| crystal | space group | theory | Debye temperature from elastic constants [K] | observed |
|---|---|---|---|---|
| CoRhZr2 | Cmcm, orthorhombic | MACE-MPA-0 (machine-learned potential) | 280.2 | - |
| CaSiO3 (calcium metasilicate) | Cmcm, orthorhombic | HSE06 | 940.8 | CaSiO3 (wollastonite, P-1): Debye temperature = 594 K (from elastic constants) |